Simulation summary

DD-PBE0 gives V_O in amorphous In-Ga-O (In:Ga = 1:1 at. ratio) (Fermi level at the conduction band edge, relative to ½O<sub>2</sub>) (remark: a learned potential made the glass; not checked against measurements) a standard deviation over samples of the lowest formation energy plus long-range migration barrier (charge +2) of 0.24 eV. transition-state theory on optB88-vdW//r2SCAN+rVV10 predicts that the reaction O-H* + MoCl5 → O-MoCl4* + HCl at a full inhibitor layer of CF3C2H4SH (bound by CF3C2H4SH + OH* → C3H4SF3* + H2O; 2.7 per nm²) on a-Al<sub>2</sub>O<sub>3</sub> with a surface OH coverage of 7.2 per nm² (supercell area 1.11 nm², p<sub>gas</sub> = 10 Pa) (remark: not checked against measurements; an unconfirmed saddle; one patch of a glass that a learned potential made; other bonds change too; the slab has a lower form; with estimated vibrations) has a log10 of the rate constant of the reaction from the adsorbed state in s⁻¹ (400 °C) of -1.3. r2SCAN ΔSCF on r2SCAN+rVV10 geometries predicts that an O atom (bonded to C, and to Zn of the surface) of intact adsorbed acetic acid on clean amorphous InGaZnO<sub>4</sub> surface (coverage 0.86 × 10¹⁴ cm⁻²) (remark: not checked against measurements; one small patch, and a learned potential made the glass; at best metastable, as a reacted form is lower) has a core-level O 1s binding-energy shift (relative to O bonded to C in gaseous AcOH) of -0.21 eV, an initial-state part of the O 1s shift (relative to O bonded to C in gaseous AcOH) of 1.41 eV and a final-state (screening) part of the O 1s shift (relative to O bonded to C in gaseous AcOH) of -1.62 eV. r²SCAN predicts that D513 Cu2Al3(11-20) with one adsorbed N atom per cell (142 Å² surface cell) has a mean Al-N bond length between added atoms and the substrate of 1.89 Å and a mean Cu-N bond length between added atoms and the substrate of 1.96 Å. HSE06 (partly with r2SCAN force constants) + T-matrix and Boltzmann transport predicts that a Cl<sub>O</sub> center in wurtzite beryllium oxide in P6<sub>3</sub>mc (q = +1, defect density 1×10²⁰ cm⁻³, without phonon-carrier scattering, orientational average) (remark: the same calculation in r2SCAN missed its lab check on dopants that give free carriers; the defect's scattering is probably a little low) has a reduction of the lattice thermal conductivity at 300 K of 46 % and an added thermal resistivity at 300 K of 2.2 m K/kW. RPBE+D4 predicts that Mn at the CSL interface of Cu(111) with two graphene layers (interfacial area of 0.66 nm² per solute, 12:13 surface-cell matching, rotated 16.1°, strains of -1.5% and -1.5% applied to the graphene) (remark: not checked against measurements; an idealized interface, with no sites tried inside the graphene) has a segregation energy from a substitutional site in bulk Cu (negative if bound) (most stable site) of -0.13 eV. optB88-vdW//r2SCAN+rVV10 gives the reaction Mo(NtBu)2(NMe2)2 → C12H29MoN4* + H* (by C-H scission; Mo(NtBu)2(NMe2)2 = bis(tert-butylimido)bis(dimethylamido)molybdenum) on bare Mo(110) (1.54 nm² cell) (remark: r2SCAN+rVV10 missed its lab check on barriers; a lower path may exist) an activation barrier (from the adsorbed state) of 0.82 eV and a transition-state energy (relative to the separated reactants) of -3.83 eV. B3LYP-D4/C-PCM gives the first transition state in the aqueous cleavage of the Si-O bond of Si(CH3)2(CH2OC(O)(C(CH3)(=CH2)))-OCH3 by OH⁻ (3 further explicit waters, etchant at 1 mol/L, associative path; at this point: Si-O forms) a Si-O distance (bond to the leaving group) of 1.706 Å, a magnitude of the imaginary frequency of 57 cm-1, a Si-O distance (forming bond) of 2.647 Å and an angle between the forming bond and the bond to the leaving group of 174 degrees. B2GP-PLYP-D3(BJ)//ωB97X-D3(BJ) predicts that the Si(CF<sub>3</sub>)<sub>2</sub>⁺ (isomerized) + CF<sub>3</sub> + 2e⁻ channel in electron-impact ionization of gas-phase Si(CF<sub>3</sub>)<sub>3</sub> (remark: not checked against measurements) has a thermochemical threshold energy at 0 K of 10.03 eV. r2SCAN+rVV10 gives the reaction Cl* + H* → HCl(g) (recombinative desorption) at neighbouring atoms of two dimers in one row (Si-Cl and Si-H) on H-terminated Si<sub>0.5</sub>Ge<sub>0.5</sub>(001)-(2×1) apart from the reaction site (periodic surface cell, 2.46 nm²) (remark: one random arrangement of the alloy) a Cl-H distance at the transition state (a bond that the reaction forms) of 1.35 Å, a Si-H distance at the transition state (a bond that the reaction breaks) of 2.20 Å, a Si-Cl distance at the transition state (a bond that the reaction breaks) of 3.77 Å and a lower bound on the transition state's imaginary frequency of 144 cm-1. transition-state theory on PBEsol gives a single Ru adatom at an A step (with a square microfacet), with Sb in every third site of its edge, of Ru(0001) (remark: the same calculation in r2SCAN+rVV10 missed its lab check on barriers; the adatom is metastable, as it's lower once it enters or rearranges the surface; functionals disagree on its spin; the added element's arrangement is assumed; the prefactor is assumed, and may be tenfold off) a rate per path of descending the step by exchange (25 °C) of 1.6e+06 s⁻¹, a rate per path of descending the step by exchange (100 °C) of 2.9e+07 s⁻¹, a rate per path of descending the step by exchange (250 °C) of 8e+08 s⁻¹ and a rate per path of descending the step by exchange (400 °C) of 5.1e+09 s⁻¹. CCSD(T)//ωB97X-D3(BJ) gives the formation of B(CH<sub>2</sub>)(CH<sub>3</sub>)<sub>2</sub> and H<sub>2</sub> from B(CH<sub>3</sub>)<sub>3</sub> and a free H atom via gas-phase abstraction (remark: the same calculation in ωB97M-V missed its lab check on activation energies) an activation enthalpy at 298 K (from separated reactants, doublet path) of 25.0 kJ/mol. B2GP-PLYP-D3(BJ)//ωB97X-D3(BJ) predicts that dissociative ionization of gas-phase AlF(NH<sub>2</sub>)<sub>2</sub> by electron impact to give Al(NH<sub>2</sub>)<sub>2</sub>⁺ + F + 2e⁻ (remark: not checked against measurements) has a thermochemical threshold energy at 0 K of 13.45 eV. PBEsol ΔSCF on r2SCAN+rVV10 geometries gives a Si atom (in C3H9Si; bonded to 3 C, and to Al of the surface) of the adsorbed product of the step SiMe3(NMe2) → SiMe3* + NMe2* on bare Al(111) slab (coverage 0.91 × 10¹⁴ cm⁻²) (remark: its lab check passed, but had no case like this; the product may have lower forms) a core-level Si 2p3/2 binding energy (from the Fermi level, calibrated to one measured line) of 99.43 eV. transition-state theory on optB88-vdW//r2SCAN+rVV10 gives the reaction O-H* + TiCl4 → O-TiCl3* + HCl at a full inhibitor layer of bis(dimethylamino)dimethylsilane (bound by SiMe2(NMe2)2 + H* → SiC4H12N* + C2H7N; 2.1 per nm²), less one molecule per cell, on a-SiO<sub>2</sub> with a surface OH coverage of 4.1 per nm² (supercell area 1.45 nm², p<sub>gas</sub> = 10 Pa) (remark: not checked against measurements; one patch of a glass that a learned potential made; the reference layer relaxed to a lower form; the slab has a lower form; with estimated vibrations) a Arrhenius activation energy of desorption of the gaseous product (250 °C) of 0.28 eV and a log10 of the rate constant of desorption of the gaseous product in s⁻¹ (250 °C) of 12.5. HSE06 gives the polar Pca2₁ phase of HfO<sub>2</sub> with 6.25 cat.% Yb and compensating vacancies on 1.56% of O sites (relaxed lattice parameters and positions (zero stress), one Hf<sub>30</sub>Yb<sub>2</sub>O<sub>63</sub> SQS, no configurational averaging) (remark: not checked against measurements) a lattice constant a of 5.255 Å, a lattice constant b of 5.047 Å and a lattice constant c of 5.087 Å. ωB97M-V//r2SCAN+rVV10 gives the reaction O-H* + SiMe3(NMe2) → O-SiMe3* + HNMe2 (first ligand exchange) on hydroxylated MgO(111) bearing 13.1 bridging OH groups per nm² (periodic surface cell, 0.91 nm²) (remark: not checked against measurements; other bonds change too) a reaction energy (from the separated reactants to the separated products) of -0.88 eV, a reaction energy (from the separated reactants to the adsorbed products, before desorption) of -1.42 eV and a desorption energy of the gaseous product of 0.54 eV. PBEsol gives aluminum atoms randomly occupying copper lattice sites in AlCu<sub>3</sub> in Pmmn (6.2 defects per 100 lattice sites, i.e. 8% of the Cu sublattice) a typical distance from Al to the nearest Al of 2.70 Å, a typical distance from Al to the nearest Cu of 2.52 Å and a typical distance from Cu to the nearest Cu of 2.55 Å. ωB97M-V//ωB97X-D3(BJ) predicts that the fragmentation of SO into sulfur and oxygen atoms in the vapor phase (remark: not checked against measurements) has a bond dissociation energy at 0 K of 5.40 eV. HSE06 predicts that a W<sub>Ga</sub> center in monoclinic gallium oxide (6-fold O-coordinated Ga site, mean distance 2.00 Å, total magnetic moment 2 μB for q = +1 and 3 μB for q = 0) (remark: from an extrapolated curve; such values missed their lab check) has a relaxation energy (charge 0, from the geometry of charge +1) of 0.91 eV and a Huang Rhys factor (charge 0, from the geometry of charge +1) of 16. PBE0-D3(BJ) gives gaseous SnH(NMe2)3 a dipole moment of 0.43 D, a HOMO energy of -5.73 eV, a calculated HOMO-LUMO gap of 5.46 eV, a zero-point energy of 660.1 kJ/mol, a standard entropy at 298 K of 525 J/(mol K) and a harmonic wavenumber of the strongest infrared band of 2953 cm-1. rev-vdW-DF2 predicts that a bilayer of WSSe (S-W-Se from the bottom) on WSSe (Se-W-S from the bottom) sliding from AbA BcB to AbA CaC stacking (bottom-up stacking notation, uppercase anions) (remark: not checked against measurements; sensitive to the choice of valence shells) has an interlayer binding energy of 22.41 meV/Å², a sliding barrier of 16.81 meV per unit cell, a sliding barrier per area of 1.857 meV/Å² and a peak interlayer shear stress of 504 MPa. r2SCAN+rVV10 predicts that tetragonal (P42/nmc) ZrO2 with La on 12.5% of the cation sites and Nb on 12.5% of the cation sites (stress-free, one quasi-random Zr24La4Nb4O64 cell) has a mean Bader charge of La of 2.16 e, a mean Bader charge of Zr of 2.69 e, a mean Bader charge of Nb of 2.83 e and a mean Bader charge of O of -1.32 e. r2SCAN+rVV10 gives cubic zinc-blende AlN with 12.5% of the cations substituted by Ca and 12.5% by Si (relaxed lattice parameters and positions (zero stress), one Al<sub>36</sub>Ca<sub>6</sub>Si<sub>6</sub>N<sub>48</sub> SQS, no configurational averaging) an effective coordination number of N of 3.5 and a mean bond length of N of 1.880 Å.